Calculated properties

Calculations on zinc oxide (ZnO) (P6_3mc) (wurtzite structure, under a constant hydrostatic pressure of 8 GPa, in tension along [2-1-10], other stresses relaxed, stress and strain counted from the hydrostatic state) with r2SCAN yield a Zn-O bond length (most elongated bond of this type) under a tensile strain of 12.5% of 1.974 Å, a Zn-O bond length (most elongated bond of this type) under a tensile strain of 13.1% of 1.975 Å, a Zn-O bond length (most elongated bond of this type) under a tensile strain of 13.8% of 1.978 Å, a Zn-O bond length (most elongated bond of this type) under a tensile strain of 15% of 1.983 Å and a Zn-O bond length (most elongated bond of this type) under a tensile strain of 17.5% of 1.997 Å.